First-principles data

Formula; Symmetry; System; Theory; Remark; Result; experiment
Ba2Ir3Pt; Cm; -; PET-OMat-S (machine-learned potential); -; ΔHf -0.19 eV per atom; -
Fe5Sn; P-3m1; -; LDA; -; magnetization M 1.77 μ_B/atom; -
TiTaRe2Mo2; Imm2; at 10 GPa; LAK; -; electronic density of states near the Fermi level (within about 0.2 eV) 0.951 states/eV per atom; -
InSb3S2Te4; Pm; +2% biaxial strain in the (001) plane, other dimensions held; evGW@r2SCAN; -; calculated energy band gap 0.62 eV; -
KAlTe2; P42/m; (001) plane strained biaxially by +3%; r2SCAN; -; CBM effective mass 0.76 m₀; -
MoRh8; I4/mmm; -; r2SCAN; -; electronic density of states near the Fermi level (within about 0.2 eV) 0.942 states/eV per atom; -
BeMg2SeTe2; Imm2; -; PET-OMat-S (machine-learned potential); -; V/N 27.8 A^3/atom; -
La3TiAl2O9; P-3m1; at 12 GPa; r2SCAN; -; "a-axis lattice constant 5.322 Å; cell length c 6.569 Å; mass density 6.828 g/cm^3; avg. NN distance rNN 2.019 Å; minimum first-shell coordination distance d_min of O 1.847 Å; maximum first-shell bond length around oxygen 1.953 Å"; -
Mg3SeTe2; I-4m2; -; LDA; -; bulk modulus B 44 GPa; -
Y3PdMg2; P4/mmm; -; PET-OMat-S (machine-learned potential); without LO-TO splitting; highest Γ-point phonon frequency 221 cm^-1; -
Rb2KCu3As2; R-3m; -; MACE-MPA-0 (machine-learned potential); -; frequency of the lowest Γ-point optical mode (negative values denote imaginary frequencies) 35.03 cm^-1; -
Sc2Al3SiGe; P-1; (001) plane strained biaxially by +1.5%; r2SCAN; -; "maximum first-shell bond length around germanium 2.943 Å; strain perpendicular to the (001) plane -0.698 %"; -
CaZrPb2O6; F-43m; -; HSE06; -; "calculated Eg (direct) 4.193 eV; optical transition energy (median) 8.069 eV"; -
Sr8AuN4; R-3m; strained +3.6% in shear between [11-20] and [0001]; SCAN+rVV10; -; electronic density of states near the Fermi level (within about 0.4 eV) 0.243 states/eV per atom; -
ZrRhAl5; P4/mmm; -; r2SCAN; -; electronic density of states near the Fermi level (within about 0.2 eV) 0.294 states/eV per atom; -
Al4B3Sb3As4; R3m; -; r2SCAN; -; calculated energy band gap 0.00 eV; -
LaCuSi; P4/nmm; -; PBEsol; -; electronic density of states near the Fermi level (within about 0.2 eV) 0.652 states/eV per atom; -
TiCu3; Pm-3m; in the unit cell of TiPd3; HISS; -; "electronic density of states near the Fermi level (within about 0.2 eV) 0.486 states/eV per atom; DOS spin polarization near EF 31.01 %; maximum local spin moment 1.694 μB"; -
VAg5; P2/m; -; PBEsol; -; ΔHf 0.22 eV per atom; -
LaY2Co4Pb2; C2/m; in the unit cell of LaY2Co4Ga2; r2SCAN; -; "avg. NN distance rNN 2.523 Å; ⟨d⟩ from the Pb site to its 5 NNs 2.538 Å"; -
Mg4Bi3SbO14; C2/m; -; PBEsol; -; electronic density of states near the Fermi level (within about 0.4 eV) 0.247 states/eV per atom; -
SmCo2P2; I4/mmm; +1.6% uniaxial strain along [001], other dimensions held; SevenNet-0 (machine-learned potential); -; "energy difference ΔE with respect to the unstrained lattice 1.521 meV per atom; σ_uniaxial (tensile > 0) 2.012 GPa"; -
lead tungsten oxide (PbWO4); I41/amd; -; vdW-DF2; -; ΔHf -2.27 eV per atom; PbWO4 (I41/a): formation enthalpy = -1121 kJ/mol (298 K)
tetragonal lanthanum orthovanadate; I41/amd; (001) plane strained biaxially by +2.25%; HSE06; -; "calculated Eg (direct) 4.713 eV; energy difference ΔE with respect to the unstrained lattice 7.579 meV per atom; mean in-plane stress (negative in compression) 3.615 GPa"; -
cubic caesium lead bromide; -; -; r2SCAN-L; -; relative energy E_rel (reference: Pnma structure) 28.14 meV per atom; -
Ir3Si2; P-3m1; (0001) plane strained biaxially by -2%; vdW-DF3-opt1; -; V/N 14.1 A^3/atom; -
Mg3Cd3S4Se2; P3m1; (0001) plane strained biaxially by +3%; HSE06; -; "calculated Eg (direct) 2.413 eV; direction-averaged hole mass mh (harmonic mean) 0.558 m₀; energy difference ΔE with respect to the unstrained lattice 12.14 meV per atom; mean in-plane stress (negative in compression) 2.587 GPa"; -
magnesium aluminium oxide spinel; Fd-3m; uniaxial strain ∥ [111]: +0.75%; r2SCAN; -; "589 nm reflectivity 6.548 %; index of refraction n for 589 nm light 1.688; extinction coefficient at 589 nm 0.000; index of refraction n for 193 nm light 1.971; extinction coefficient at 193 nm 0.138"; unstrained MgAl2O4 (spinel, Fd-3m): refractive index = 1.717 (at 589 nm, natural gem spinel)
Cd2ZnS2Te; P3m1; uniaxial strain ∥ [1-100]: -1.5%; r2SCAN; -; V/N 26.3 A^3/atom; -
MgYNO; Pca21; -; r2SCAN; -; calculated energy band gap 1.24 eV; -
Nb2Ru3IrCo2; Pmm2; at 15 GPa; r2SCAN; -; calculated energy band gap 0.00 eV; -
MnFe6Co; P4/mmm; -; PBEsol; -; magnetization M 2.00 μ_B/atom; -